DFT results

reaction Ru(acac)3* + O* → Ru(acac)2* + CH3C(O)2CHC(CH3)O* on Ru(0001) precovered with 5.0 O per nm², 1.59 nm² cell, acac: acetylacetonate by harmonic transition-state theory on RPBE//rev-vdW-DF2 (remark: the barrier may be far too high, as the path may not begin at the reactant's lowest pose; the barrier may be too low, as DFT didn't follow the whole path; DFT didn't follow the whole path; may be too fast, as any rise to the separated fragments isn't counted) => 200 °C forward rate constant per site at unit coverages, log10(k/s⁻¹) -8.5, 300 °C forward rate constant per site at unit coverages, log10(k/s⁻¹) -4.8, 400 °C forward rate constant per site at unit coverages, log10(k/s⁻¹) -2.2
c-[CH(O)CHCHCHCH]* + O* → c-[CCHCH(O)CHCH]* + OH* on Mo(321) by harmonic transition-state theory on optB88-vdW//rev-vdW-DF2 (remark: the same calculation in rev-vdW-DF2 missed its lab check on barriers) => 200 °C forward rate constant per site at unit coverages, log10(k/s⁻¹) -1.9, 300 °C forward rate constant per site at unit coverages, log10(k/s⁻¹) 0.7, 400 °C forward rate constant per site at unit coverages, log10(k/s⁻¹) 2.5, log10(k_rev/s⁻¹) at 300 °C, per site at unit coverages 6.0
AlCl2(ads) → AlCl(ads) + Cl(ads) on the Rh(111) surface by harmonic transition-state theory on r2SCAN+rVV10//rev-vdW-DF2 (remark: the same calculation in rev-vdW-DF2 missed its lab check on barriers; the slab's lower magnetic state isn't used) => lg(k_fwd/s⁻¹) at 200 °C 10.7, lg(k_fwd/s⁻¹) at 300 °C 11.0, lg(k_fwd/s⁻¹) at 400 °C 11.2, log10(k_rev/s⁻¹) at 300 °C, per site at unit coverages 8.9
the reaction SiBrCH3* → CH3* + SiBr* on Si-terminated hexagonal MoSi2(10-11) by harmonic transition-state theory on rev-vdW-DF2 (remark: this method missed its lab check on barriers) => lg(k_fwd/s⁻¹) at 200 °C 0.3, lg(k_fwd/s⁻¹) at 300 °C 2.5, lg(k_fwd/s⁻¹) at 400 °C 4.0, log10(k_rev/s⁻¹) at 300 °C, per site at unit coverages 0.6
CH3CHCH2(ads) → CH2CHCH2(ads) + H(ads) on the Ir(211) surface by harmonic transition-state theory on optB88-vdW//rev-vdW-DF2 (remark: the same calculation in rev-vdW-DF2 missed its lab check on barriers) => lg(k_fwd/s⁻¹) at 200 °C 10.8, lg(k_fwd/s⁻¹) at 300 °C 11.1, lg(k_fwd/s⁻¹) at 400 °C 11.4, log10(k_rev/s⁻¹) at 300 °C, per site at unit coverages 4.2, log10 of the reactive sticking probability at 300 °C 0.0